Substitutional F on the P site (F(P)) in ordered In₀.₅Al₀.₅P (P-4m2, #115) was studied in DFT-r2SCAN, where its distance from the F atom to its nearest neighbour, Al (charge +2) equals 1.78 Å, its displacement of the F atom from the lattice site (charge +2) equals 0.76 Å, its distance from the F atom to its nearest neighbour, Al (charge 0) equals 1.90 Å, its displacement of the F atom from the lattice site (charge 0) equals 1.16 Å, its distance from the F atom to its nearest neighbour, Al (charge -1) equals 1.79 Å and its displacement of the F atom from the lattice site (charge -1) equals 1.24 Å.

Substitutional Cu on the Y site (Cu(Y)) in C-type Y₂O₃ (charge +2, spin 1, on the Y site with 6 O at a mean 2.28 Å, about C1 symmetry, nucleus: O with 1 Cu at 1.89 Å and 3 Y at 2.35 to 2.77 Å, 3.0 Å from the atom with the most spin) was studied in PBEsol on HSE06 geometries (remark: a lower, rearranged state exists), where its isotropic ¹⁷O hyperfine coupling a equals -2.45 MHz, its axial ¹⁷O hyperfine coupling b (A∥ = a + 2b) equals -6.46 MHz, its quadrupole coupling eQVzz/h of ¹⁷O equals -7.25 MHz and its net spin on the atom (in its Voronoi cell) equals 0.090 electrons.

Vanadium (V, which isn't a vacancy) on Zr's site in monoclinic ZrO2 (P21/c) (net spin 0 μB at charge +1 and 1 μB at charge 0) was studied in DFT-HSE06, where its transition level above valence band (+1/0) equals 1.80 eV and its transition level below conduction band (+1/0) equals 3.49 eV.

Mo (bcc) sigma-5 (310)[001] symmetric tilt boundary containing As (on the Mo site under the strongest compression, 1 solute/0.78 nm²) was studied in DFT-r2SCAN (remark: this method missed its lab check), where its segregation energy from a substitutional site in bulk Mo (negative if bound) equals -0.08 eV.

Within harmonic transition-state theory on RPBE//rev-vdW-DF2, the reaction Ni(EtCp)2* → Ni(cyclo[C(CHCH3)CHCHCHCH])(EtCp)* + H* on Al-terminated NiAl(100) is found to have a log10 of the forward rate constant in s⁻¹ (200 °C) of 4.3, a log10 of the forward rate constant in s⁻¹ (300 °C) of 5.9, a log10 of the forward rate constant in s⁻¹ (400 °C) of 7.1 and a log10 of the reaction probability per collision from the gas (300 °C) of -8.5.

Within DD-PBE0 on HSE06 geometries, an Au–In defect pair (Au(Si)–In(Si)) in diamond cubic Si (charge +1, spin 1/2, about Cs symmetry, nucleus: Si with 3 Si at 2.33 to 2.35 Å and 1 In at 2.54 Å, 6.27 Å from the atom with the most spin) is found to have a net spin on the atom (in its Voronoi cell) of 0.049 electrons.

A Mg–P defect pair (Mg(Si)–P(Si)) in α-quartz SiO₂ (N↑ − N↓ equivalent to 1 μB at q = -2 and 0 μB at q = -3) was studied in HISS (remark: one charge is never the lowest (negative U); the pair isn't bound at some charges; an unsure charge correction; such values missed their lab check), where its relaxation energy (charge -2, from the geometry of charge -3) equals 3.12 eV and its relaxation energy (charge -3, from the geometry of charge -2) equals 3.04 eV.

An ordered monolayer of the phosphonic acid C18H39O3P (R-PO(OH)2 → RPO3H* + ½ H2, R = octadecyl) on (111) face of bare nickel (molecules packed at 3.85 per nm², 1 to a cell) was studied in r²SCAN+rVV10 on rev-vdW-DF2 geometries (remark: not checked against measurements), where its reaction energy per molecule (from the uncoated surface and the gas, negative if favourable) equals -3.24 eV and its work function of the uncoated surface equals 5.01 eV.

An O atom (neighbours Ga at 1.90 Å (which has 5 O), Zn at 1.93 Å (4 O), Zn at 1.97 Å (5 O), In at 2.64 Å (5 O); 2.66 Å from the defect) at an O vacancy (charge +2; the missing O was bonded to 2 In, 1 Ga and 1 Zn; nearest metals In at 2.4 Å, In at 2.5 Å, Ga at 2.6 Å, Zn at 2.9 Å and Zn at 3.0 Å) in In-Ga-Zn oxide (amorphous, 3:2:1 metal atomic ratio) (1 eV smearing, energy calibration from the experimental ZnO peak position) was studied in LAK with a full core hole on r²SCAN geometries (remark: such values missed their lab check; a learned potential made the glass), where its onset of the O K-edge absorption (where the cross-section reaches 0.25 Mb) equals 531.88 eV, its centroid of the O K-edge absorption (over 528 to 548 eV) equals 538.62 eV, its peak energy of the O K-edge absorption (1st of 3 peaks) equals 534.7 eV, its peak energy of the O K-edge absorption (2nd of 3 peaks) equals 538.1 eV and its peak energy of the O K-edge absorption (3rd of 3 peaks) equals 540.5 eV.

Within DLPNO-CCSD(T)/CBS//B3LYP-D4 plus ωB97M-V/SMD solvation, the aqueous process that converts H₂O₂ + Al(OH)₂(NHAlF₂(H₂O))(H₂O) to AlF₂(OOH)(H₂O) + Al(OH)₂(NH₂)(H₂O) (1 M in pure H2O, no dissociation, no explicit solvent waters) (remark: checked against only a few measurements) is found to have a Gibbs energy of reaction at 25 °C of -16.3 kJ/mol.

An N atom (bonded to 3 Si at 1.70 to 1.78 Å; 1.8 Å from the defect's centre; 3.7 Å into the amorphous Si3N4 from the interface at the N face (000-1) of Al0.25Ga0.75N) at a Si dangling bond (backed by three N) (charge 0; spin moment 1 μB; 5.1 Å into the amorphous Si3N4 from the interface at the N face (000-1) of Al0.25Ga0.75N) in a stack of Al₀.₂₅Ga₀.₇₅N capped with Si₃N₄ on its polar surfaces was studied in r²SCAN ΔSCF on HSE06 geometries (remark: atoms' shifts narrowly missed their lab check; one small model of the interface; the mean of any spin-split line), where its core-level N 1s binding-energy shift (relative to the same atom without the defect) equals -0.07 eV.

Substitutional Ta on the Al site (Ta(Al)) in sapphire (Al₂O₃) (charge 0, spin 1, about C3 symmetry, nucleus: Ta with 6 O at 2.04 to 2.12 Å, part of the defect and with the most spin) was studied in DD-PBE0 on HSE06 geometries (remark: transition-metal guests' couplings missed their lab check; the orbital term is left out, and may be large; the isotropic part lacks core polarization), where its axial ¹⁸¹Ta hyperfine coupling b (A∥ = a + 2b) equals -31.5 MHz.

wurtzite GaN with Ca on 16.7% of the cation sites and Zr on 16.7% of the cation sites ((0001) film at +2% biaxial strain, one quasi-random Ga32Ca8Zr8N48 cell, single domain) was studied in DFT-r2SCAN (remark: not checked against measurements), where its elastic constant C11 equals 224 GPa, its elastic constant C12 equals 107 GPa, its elastic constant C13 equals 99 GPa, its elastic constant C33 equals 186 GPa and its elastic constant C44 equals 73 GPa.

Within RPBE//rev-vdW-DF2, the elementary step Cu(dmap)2* → Cu(CH₃N(CH₃)CH₂CH(CH₂)O)(dmap)* + H* over Al-terminated θ-phase CuAl₂(001) carrying 2.7 CH₃CH(CH₂)CH₃ nm⁻² (1.83 nm² cell, dmap: 1-dimethylamino-2-propoxide) (remark: the surface itself rearranges; the layer rearranges into a higher form than its reference, and a lower one may exist; the search may have missed a lower arrangement of the layer) is found to have an activation barrier from the adsorbed reactant of 1.74 eV.

A Hf–Si defect pair (Hf(Si)–Si(N)) in β-Si₃N₄ (charge -2, spin 1/2, on the N site with 3 Si at a mean 1.74 Å, about C1 symmetry, nucleus: Si with 3 N at 1.75 to 1.87 Å and 1 Si at 2.46 Å, 2.46 Å from the atom with the most spin) was studied in r²SCAN on HSE06 geometries (remark: the isotropic part lacks core polarization), where its isotropic ²⁹Si hyperfine coupling a equals 5.93 MHz and its axial ²⁹Si hyperfine coupling b (A∥ = a + 2b) equals -1.25 MHz.

Within DFT-HSE06, O interstitial near the amorphous Al₂O₃/amorphous InGaZn₄O₇ interface (d = 6.7 Å from interface 1 into the a-InGaZn₄O₇, bonded to 2 O (charge +2), bonded to 1 Ga, 1 In and 2 Zn (charge -2)) (remark: one site in one model; a metastable level; the glass itself may hold the carrier; this method missed its lab check) is found to have a transition level above valence band of amorphous InGaZn4O7 (+2/+1) of 0.91 eV, a transition level below conduction band of amorphous InGaZn4O7 (+2/+1) of 1.56 eV, a transition level above valence band of amorphous Al2O3 (+2/+1) of 0.58 eV, a transition level below conduction band of amorphous Al2O3 (+2/+1) of 4.86 eV, a transition level above valence band of amorphous InGaZn4O7 (+1/0) of 0.84 eV and a transition level below conduction band of amorphous InGaZn4O7 (+1/0) of 1.63 eV.